First-principles data

Formula	Symmetry	System	Functional	Remark	Result
4H-SiC	P63mc	P on Si's site next to interstitial C, 4H polytype, charge 0, Cs symmetry, local vibrational mode: the highest of 4, mainly a stretch of C-C	r2SCAN	-	harmonic vibrational frequency shift on substituting ¹³C for the defect's ¹²C -34.5 1/cm; ¹²C→¹³C isotope shift of the harmonic frequency for one C atom 1.40 Å from the defect's C -20.0 1/cm
(101) surface of α-cristobalite SiO2 with a single-silanol density of 4.9 nm⁻²	-	etch step (*O)2SiF2 + CH3F(g) → (*O)SiF3 + *OCH3 (CH3F breaking the Si-O back bond; once the site has reacted with 1 HF), simulation cell of 1.63 nm²	r2SCAN+rVV10	this method missed its lab check on barriers	energy barrier from the adsorbed reactants to the transition state 2.54 eV; E_TS (relative to separated reactants) 2.07 eV; backward barrier 2.41 eV
TiN(111), with a full layer of O in the places of the next N, and H on one O in three	-	reaction [C5H13O2Si]* + Ru(tmm)(CO)3 → [C5H13O2Si]Ru(tmm)(CO)2* + CO (Ru(tmm)(CO)3 = tricarbonyl(trimethylenemethane)ruthenium) at a full inhibitor layer of trimethoxy(propyl)silane (bound by Si(nPr)(OMe)3 + H* → SiC5H13O2* + CH4O; 1.8 per nm²), less one molecule per cell,, 1.62 nm² cell	r2SCAN+rVV10	-	Bader charge of the reacting O atom at the transition state -1.39 e; Bader charge of the reacting Ru atom at the transition state 0.86 e; Bader charge of the reacting C atom at the transition state 1.15 e
the reaction TiCpCl* → TiCl* + (Cp)* on Si-terminated C49-TiSi2(021) (axes a < c < b)	-	-	harmonic transition-state theory on rev-vdW-DF2	this method missed its lab check on barriers; the barrier may be far too high, as the path may not begin at the reactant's lowest pose; DFT didn't follow the whole path	lg(k_rev/s⁻¹) at 300 °C, site-normalised, unit coverages 9.5
wurtzite gallium nitride	P6_3mc, #186	B_{Ga} center, spin-polarized, total moment 1 μB at charge state +1 and 0 μB at charge state 0	DD-r2SCAN	-	generalised configuration coordinate offset ΔQ between the +1 and 0 charge states 3.99 amu^½ Å; peak atomic displacement for the +1/0 charge-state pair 0.56 angstrom
the gas-phase dissociative ionization e⁻ + Ni(C2H4) → Ni⁺ + C2H4 + 2 e⁻	-	-	ωB97M-V//ωB97X-D3(BJ)	not checked against measurements; unsure, as CCSD(T) disagrees	E_th (thermochemical, 0 K) 8.56 eV
fluorine impurity at the CSL Σ3 (111)[1-10] symmetric tilt boundary in face-centred cubic iridium	-	areal solute density 1/0.77 nm⁻²	r2SCAN	not checked against measurements	solute segregation energy at the as-cleaved fracture surface, no redistribution to more stable sites, relative to a substitutional site in bulk Ir (negative means attraction to the surface) -2.85 eV
CoSi (cobalt monosilicide)	P2_13, #198	0.2 at% Co above stoichiometry	PBEsol + transition-state theory with r2SCAN vibrations	the same calculation in r2SCAN missed its lab check on diffusion in compounds; a lower path may exist	activation energy for net-transport (not tracer) diffusion of Si at 300 °C 2.26 eV